Calculated properties

Compound & Symmetry & Case & Method & Remark & Result \\
\hline
gas-phase oxidative addition MoHCp(CO)2 + SiH2Cl2 → MoH2(SiHCl2)Cp(CO)2 & - & - & collision theory for hard spheres 5 Å across & not checked against measurements; no saddle was found, and the real rate may be far lower; may be far slower at low pressure & log10 of the upper-bound bimolecular rate constant in cm³/(molecule·s) at 100 °C (high-pressure limit) -9.6; log10 of the upper-bound bimolecular rate constant in cm³/(molecule·s) at 200 °C (high-pressure limit) -9.5; log10 of the upper-bound bimolecular rate constant in cm³/(molecule·s) at 300 °C (high-pressure limit) -9.5; log10 of the upper-bound bimolecular rate constant in cm³/(molecule·s) at 400 °C (high-pressure limit) -9.4 \\
amorphous HfO$_{2}$ bearing 6.7 OH groups per square nanometer & - & C atom (in C4H10AlO; bonded to 3 H and C; one of 2 alike) of the adsorbed product of the step O-H* + AlMe2(OiPr) → O-AlMe(OiPr)* + CH4, areal coverage of 0.84 per square nanometer & PBEsol ΔSCF on r2SCAN+rVV10 geometries & its lab check passed, but had no case like this; one small patch, and a learned potential made the glass; the product may have lower forms & C 1s BE (vs. E$_{vac}$ of the adsorbate-free surface, one-point calibration to experiment) 289.64 eV \\
a-HfO$_{2}$ on a-InGaZn$_{4}$O$_{7}$ & - & Zn atom (bonded to 3 O at 1.95 to 2.00 Å; 2.2 Å from the defect's centre; 1.5 Å into the amorphous InGaZn4O7 from the interface) at an O vacancy with added 2 H (charge +4; 0.5 Å into the amorphous InGaZn4O7 from the interface) in a stack & HSE06 ΔSCF & atoms' shifts narrowly missed their lab check; one small model of the interface; includes a wider rearrangement of the stack; an unsure alignment; atoms move off their sites; the passivant doesn't stay bonded at the defect; the defect has rebonded away from its first site & Zn 2p CLS vs. the same atom with the defect absent 0.84 eV \\
near-interface V_Si under pseudomorphic Ge on the (001) face of Si & - & site with 4 bonded Si neighbours, 7.5 Å into Si from interface 1 & HISS & one site in one model; the same calculation in HSE06 missed its lab check & U_eff = E(q+1) + E(q−1) − 2E(q) at q = -1 0.30 eV \\
bare SrO-terminated tetragonal SrTiO$_{3}$(001) after adsorption of 7.4 HF per nm² & - & 1.21 nm² supercell & r2SCAN+rVV10 & a rebuilt layer, which a real surface needn't reach & mean net atomic charge (Bader) of added H with 1 O neighbours 0.63 e; mean bonded H-O interatomic distance, added H attached to 1 O 0.981 Å \\
ordered Hf$_{0.5}$Zr$_{0.5}$O$_{2}$ & #7 & W–La complex (W$_{Hf}$–La$_{Zr}$), polar orthorhombic phase, Hf and Zr in alternate (001) planes, charge -2, spin 3/2, about C1 symmetry, nucleus: O with 1 Hf at 2.03 Å and 2 Zr at 2.04 to 2.15 Å, 2.85 Å from the atom with the most spin & HSE & the sign means little, as η is near 1 & C$_{Q}$(¹⁷O) 0.87 MHz; η$_{EFG}$ 0.98 \\
Ge(001)-(2×1), bare except at the reaction site & - & reaction AsH* → As* + H* (decomposition of an adsorbed fragment; the group's H moves to a surface Ge atom that is two bonds from its site) bridging the two atoms of one dimer (Ge and Ge), 2.56 nm² supercell & HSE06-D3(BJ)//r2SCAN+rVV10 & r2SCAN+rVV10 missed its lab check on barriers & reaction barrier 1.21 eV; barrier for the reverse reaction 0.62 eV \\
isolated TiO$_{2}$(101) slab of 6 cation layers cleaved from bulk anatase (I41/amd) & - & p(2×1), clean surfaces, 1 substitutional Al at Ti sites with 1 F at O sites per 39 Å² cell, dopants in the second cation layer from the surface & PBEsol on r2SCAN+rVV10 geometries & the same calculation in r2SCAN+rVV10 missed its lab check & E(Al in the given layer) − E(Al at the film center) -0.044 eV per Al \\
short-circuited MIM structure (insulator: wurtzite AlN(0001), electrodes: HfN(110)) & - & film thickness 8 cation planes, misfit strain taken up by rock-salt HfN, sharp interfaces, no domain walls, P directed away from the interface at plane 1 & r2SCAN+rVV10 & not checked against measurements & Fermi-level density of states of cation layer 1 0.0034 per eV per cation; Fermi-level density of states of cation layer 2 0.00023 per eV per cation; Fermi-level density of states of cation layer 3 2.6e-05 per eV per cation; Fermi-level density of states of cation layer 4 3.9e-06 per eV per cation; Fermi-level density of states of cation layer 5 1.6e-05 per eV per cation; Fermi-level density of states of cation layer 6 0.00017 per eV per cation \\
reaction NiCp(NO)(g) + 11 O3(g) → Ni(s) + 5 CO2(g) + 3/2 H2(g) + NO(g) + 11 O2(g) + H2O(g) & - & - & rev-vdW-DF2 & this method missed its lab check, putting depositions too far uphill & ΔE$_{el}$ for the reaction -36.18 eV; thermodynamic driving force as ΔG of reaction at 200 °C, each gas at 1 bar -41.28 eV; thermodynamic driving force as ΔG of reaction at 300 °C, each gas at 1 bar -42.33 eV; thermodynamic driving force as ΔG of reaction at 400 °C, each gas at 1 bar -43.36 eV \\
tetragonal WSi$_{2}$ & #139 & fluorine trapped by the tungsten vacancy & r²SCAN & not checked against measurements & log10 of the vacancy concentration per host atom required to trap 50% of the F at 100 °C -62.3; log10 of the vacancy concentration per host atom required to trap 50% of the F at 400 °C -34.6; log10 of the vacancy concentration per host atom required to trap 50% of the F at 800 °C -21.7 \\
Ni(CH3C(CH2)CH3)Cl adsorbed on Al-terminated NiAl(100) & - & - & r2SCAN+rVV10//rev-vdW-DF2 & the same calculation in rev-vdW-DF2 missed its lab check; a bond is so stretched that an adsorbate may be little more than its pieces & energy of formation from Ni(s), CH$_{4}$(g), HCl(g) and H$_{2}$(g) -0.07 eV \\